Computed values

At the PBEsol on rescaled r2SCAN geometries level, the interstitial-interstitial H–N complex in Al in Fm$\bar{3}$m (supercell with 108 lattice sites) (remark: not checked against measurements; takes r2SCAN's k-mesh correction, which is too large for this functional; only an order of magnitude, with no vibrational entropy) shows a common logarithm of the equilibrium pair formation constant at 100 °C (pairs over the product of unbound solutes, each normalised per host atom, at infinite dilution) of 2.4 and a common logarithm of the equilibrium pair formation constant at 400 °C (pairs over the product of unbound solutes, each normalised per host atom, at infinite dilution) of 1.8.
According to DFT-r2SCAN, the W_Cu + C_i defect complex in Cu in Fm$\bar{3}$m (supercell with 108 lattice sites) (remark: not checked against measurements; only an order of magnitude, with no vibrational entropy) has a common logarithm of the equilibrium pair formation constant at 100 °C (pairs over the product of unbound solutes, each normalised per host atom, at infinite dilution) of 17.4 and a common logarithm of the equilibrium pair formation constant at 400 °C (pairs over the product of unbound solutes, each normalised per host atom, at infinite dilution) of 10.0.